DFT results

| Formula | Symmetry | System | Functional | IE (semilocal DFT) [eV] | E_vac − E_CBM (semilocal DFT) [eV] | measured |
|---|---|---|---|---|---|---|
| Cu4AuSc5O10 | R-3m | (10-110) surface | r²SCAN | 4.75 | 2.37 | - |
| YOCl (001) surface | P4/nmm, No. 129 | - | r2SCAN+rVV10 | 7.66 | 2.21 | - |
| pyrochlore Cd2Ta2O7 (110) surface | - | - | r2SCAN+rVV10 | 5.27 | 2.65 | - |
| TlZn2Ga3S8 (120) surface | P-4, No. 81 | - | r2SCAN+rVV10 | 6.74 | 4.76 | - |
| Rb3Cu3As2 (0001) surface | R-3m, No. 166 | - | r2SCAN+rVV10 | 2.05 | 0.46 | - |
| Be2AsI | P-3m1 | (11-20) surface | r2SCAN+rVV10 | 3.88 | 3.47 | - |
| LiInSiO4 | Pnma | (010) surface | r2SCAN+rVV10 | 7.43 | 3.41 | - |
| SrCdGeS4 (100) surface | I-4, No. 82 | - | r²SCAN | 6.37 | 4.14 | - |
| InPS4 (100) surface | I-4, No. 82 | - | r2SCAN+rVV10 | 6.71 | 3.90 | - |
| ScOBr | P4/nmm | (001) surface | r2SCAN+rVV10 | 7.55 | 4.91 | - |
| LiBiO3 | C2/m | (001) surface | r2SCAN+rVV10 | 7.20 | 5.70 | - |
| PbZnF6 (01-12) surface | R-3, No. 148 | against: GaN | r2SCAN+rVV10 | 10.24 | 7.71 | - |
| Sb2Te5O16F8 (001) surface | P-1, No. 2 | - | r2SCAN+rVV10 | 10.43 | 8.07 | - |
| ordered GaSe0.5S0.5 (11-20) surface | R3m, No. 160 | - | r2SCAN+rVV10 | 5.04 | 3.57 | - |
| Ra3In2O5I2 (001) surface | I4/mmm, No. 139 | - | r2SCAN+rVV10 | 6.73 | 5.22 | - |
| Tl2ICl | P4/mmm | (110) surface | r2SCAN+rVV10 | 5.71 | 3.67 | - |
| TlBiCl6 (0001) surface | P312, No. 149 | - | r2SCAN+rVV10 | 7.71 | 5.77 | - |
| Li3TaS4 (001) surface | I-42m, No. 121 | - | r2SCAN+rVV10 | 6.93 | 4.38 | - |
| RbYO2 (10-14) surface | R-3m, No. 166 | - | r2SCAN+rVV10 | 4.09 | -0.02 | - |
| Cs2O | P-3m1 | (0001) surface | r2SCAN+rVV10 | 1.67 | 0.03 | Cs2O (phase not stated): electron affinity 0.6 eV (layer in Ag-O-Cs photocathode) |
| TlPb2BrCl6 (001) surface | P2_1/m, No. 11 | - | r2SCAN+rVV10 | 7.57 | 5.87 | - |
| TlYS2 | R-3m | (0001) surface | r2SCAN+rVV10 | 4.05 | 2.32 | - |
| CuAuSc2O4 (10-14) surface | R-3m, No. 166 | - | r²SCAN | 4.86 | 2.52 | - |
| GaAlSeS2 (0001) surface | P-3m1, No. 164 | - | r2SCAN+rVV10 | 7.43 | 5.34 | - |
| ZnTiSb2O6 (0001) surface | R3, No. 146 | - | r2SCAN+rVV10 | 5.34 | 2.78 | - |
| TlInF6 (01-12) surface | R-3, No. 148 | atoms: as cut | r2SCAN+rVV10 | 11.36 | 8.03 | - |
| monoclinic SiAs (20-1) surface | C2/m, No. 12 | - | r2SCAN+rVV10 | 4.80 | 3.95 | - |
| half-Heusler HfRhSb (110) surface | F-43m, No. 216 | - | r2SCAN+rVV10 | 4.35 | 3.10 | - |
| LiBiO2 (100) surface | Ibam, No. 72 | - | r2SCAN+rVV10 | 5.19 | 2.57 | - |
| SnGeO3 (0001) surface | R-3, No. 148 | - | r2SCAN+rVV10 | 5.06 | 2.62 | - |
| CdAl2Se4 (103) surface | I-42m, No. 121 | - | r2SCAN+rVV10 | 6.48 | 4.06 | - |
| CuAlSe2 (010) surface | Pmc2_1, No. 26 | - | r2SCAN+rVV10 | 4.89 | 3.41 | - |